{"compound": "diamond cubic silicon", "space_group": "Fd-3m", "system": "Se_Si-S_Si, charge +1, spin 1/2, about C3v symmetry, nucleus: Si with 4 Si at 2.35 to 2.37 Å, 3.79 Å from the atom with the most spin, mean of 6 alike", "method": "PBEsol on HSE06 geometries", "remark": "probably depends on the cell's size; sensitive to the k-mesh", "site spin magnetisation (Voronoi-cell integration) [electrons]": 0.009}